First-principles data

When the transition state of the gas-phase ligand exchange MoH2Cp2 + AlH3 → MoH3Cp + AlH2Cp (step 2 of 2 on the singlet surface) is calculated with ωB97X-D3(BJ), the Mo–C distance (bond broken in the reaction) is 2.23 Å, the MBO(Mo–C) for the bond broken during the reaction is 2.44, the Al–H distance (bond broken in the reaction) is 1.92 Å, the MBO(Al–H) for the bond broken during the reaction is 0.24, the r_Mo–H (bond formed during the reaction) is 1.69 Å and the Mayer bond order (MBO) of the Mo–H bond created during the reaction is 0.66.

When the ligand redistribution MoF5(g) + Al(CH3)3(g) → Mo(CH3)F4(g) + Al(CH3)2F(g) is calculated with ωB97X-D3(BJ), the Mo-C distance (new bond, first product) is 2.05 Å, the Mo–C Mayer bond order in the first product (new bond) is 1.17, the q_Mo (Hirshfeld, product 1) is 0.96 e, the length of the new aluminum–fluorine bond in the second reaction product is 1.67 Å, the Al-F Mayer BO (bond formed, product 2) is 1.06 and the Hirshfeld (stockholder) charge on the second product's Al atom is 0.65 e.

We ran ωB97X-D3(BJ) on the gas-phase ligand exchange MoO2F2 + Al(C2H5)3 → MoO2(C2H5)F + Al(C2H5)2F and found that its Mo-C distance (new bond, first product) is 2.09 Å, its Mo–C Mayer bond order in the first product (new bond) is 1.02, its q_Mo (Hirshfeld, product 1) is 0.97 e, its length of the new aluminum–fluorine bond in the second reaction product is 1.67 Å, its Al-F Mayer BO (bond formed, product 2) is 1.06 and its Hirshfeld (stockholder) charge on the second product's Al atom is 0.63 e.

We ran ωB97X-D3(BJ) on the transition state of the gas-phase ligand exchange Mo(CH2CHCH2)Cp(CO)2 + AlCl3 → Mo(CH2CHCH2)Cl(CO)2 + AlCpCl2 (step 1 of 2 on the singlet surface) and found that its Mo–C distance (bond broken in the reaction) is 2.37 Å, its MBO(Mo–C) for the bond broken during the reaction is 1.38, its Al–Cl distance (bond broken in the reaction) is 2.18 Å, its MBO(Al–Cl) for the bond broken during the reaction is 0.81, its r_Mo–Cl (bond formed during the reaction) is 2.75 Å and its Mayer bond order (MBO) of the Mo–Cl bond created during the reaction is 0.44.

We ran ωB97X-D3(BJ) on the transition state of the gas-phase reaction Mo(MeCp)(CO)2(NO) + Si(NH2)4 → Mo(NH2)(CO)2(NO) + Si(NH2)3(cyclo[C(CH3)CHCHCHCH]) (singlet path, step 1 of 2; second reactant: a molecular model of an amino group; surface modeled: silicon nitride) (remark: another of the model's groups binds in the highest saddle, which may lie too low) and found that its Mo–C distance (bond broken in the reaction) is 2.50 Å, its MBO(Mo–C) for the bond broken during the reaction is 0.60, its Si–N distance (bond broken in the reaction) is 1.91 Å, its MBO(Si–N) for the bond broken during the reaction is 0.83, its r_Mo–N (bond formed during the reaction) is 2.19 Å and its Mayer bond order (MBO) of the Mo–N bond created during the reaction is 0.54.

We ran ωB97X-D3(BJ) on an intermediate of the gas-phase ligand exchange MoHCp(CO)3 + AlH3 → MoH2(CO)3 + AlH2Cp (singlet state, after bond formation but before bond cleavage) and found that its Mo–C distance (bond broken in the reaction) is 2.64 Å, its MBO(Mo–C) for the bond broken during the reaction is 0.49, its Al–H distance (bond broken in the reaction) is 1.71 Å, its MBO(Al–H) for the bond broken during the reaction is 0.54, its r_Mo–H (bond formed during the reaction) is 1.88 Å and its Mayer bond order (MBO) of the Mo–H bond created during the reaction is 0.41.

When the reactant complex of the gas-phase reaction MoH2Cp2 + Si(OH)4 → MoH2(OSi(OH)3)Cp + CpH (singlet; second reactant: a molecular model of a silanol, in a model with no Si-H; surface modeled: silica) is calculated with ωB97X-D3(BJ), the Mo–C distance (bond broken in the reaction) is 2.23 Å, the MBO(Mo–C) for the bond broken during the reaction is 2.46, the H–O distance (bond broken in the reaction) is 0.98 Å, the MBO(H–O) for the bond broken during the reaction is 0.87, the r_Mo–O (bond formed during the reaction) is 3.69 Å and the Mayer bond order (MBO) of the Mo–O bond created during the reaction is 0.00.

We ran ωB97X-D3(BJ) on the product complex of the gas-phase silylation Mo(CH2CHCH2)Cp(CO)2 + SiH4 → Mo(CH2CHCH2)(SiH3)(CO)2 + CpH (spin singlet) and found that its Mo–C distance (bond broken in the reaction) is 2.22 Å, its MBO(Mo–C) for the bond broken during the reaction is 2.31, its H–Si distance (bond broken in the reaction) is 3.50 Å, its MBO(H–Si) for the bond broken during the reaction is 0.00, its r_Mo–Si (bond formed during the reaction) is 2.54 Å and its Mayer bond order (MBO) of the Mo–Si bond created during the reaction is 0.69.